Computed values

r2SCAN with HSE06 band edges predicts that a silver-on-zirconium substitution in zirconium oxide (ZrO2) (Pca21) (remark: such peaks were too low in GaN) has an emission peak if radiative (hole capture at charge -3) of 2.00 eV. r2SCAN with HSE06 band edges gives interstitial nitrogen in monoclinic hafnium dioxide (remark: a lower state may be missing; a charge may not be stable; such peaks were too low in GaN) an emission peak if radiative (electron capture at charge 0) of 1.61 eV. r2SCAN with HSE06 band edges + a polaron self-interaction correction gives a beryllium-on-indium substitution in ordered In0.125Al0.875N (Cm) (alloy with ordered site occupancies) (remark: such peaks were too low in GaN; this method missed its lab check on levels) an emission peak if radiative (electron capture at charge 0) of 2.14 eV. r2SCAN+rVV10 with HSE06 band edges predicts that Si on S's site in 2H-MoS2 (P63/mmc) (remark: such peaks were too low in GaN) has an emission peak if radiative (hole capture at charge -2) of 1.00 eV. r2SCAN with HSE06 band edges + a polaron self-interaction correction predicts that a fluorine-on-oxygen substitution in ordered Hf0.5Zr0.5O2 (P21) (ordered alloy, lattice site 2a, coordination shell Zr ×2, Hf ×1, O ×1 at avg. 2.21 Å) (remark: a charge may not be stable; such peaks were too low in GaN; this method missed its lab check on levels) has an emission peak if radiative (hole capture at charge 0) of 4.15 eV. r2SCAN with HSE06 band edges predicts that a sulfur-on-nitrogen substitution in disilicon dinitride oxide (Si2ON2) (Cmc21) (remark: such peaks were too low in GaN; this method missed its lab check on levels) has an emission peak if radiative (hole capture at charge -1) of 2.19 eV. r2SCAN with HSE06 band edges predicts that interstitial cobalt in tetraboron carbide (B4C) (Cm) (remark: a lower state may be missing; such peaks were too low in GaN) has an emission peak if radiative (electron capture at charge +1) of 1.89 eV. r2SCAN+rVV10 with HSE06 band edges predicts that interstitial nickel in 2H-molybdenum(IV) selenide (P63/mmc) (remark: a lower state may be missing; such peaks were too low in GaN) has an emission peak if radiative (electron capture at charge +1) of 1.15 eV.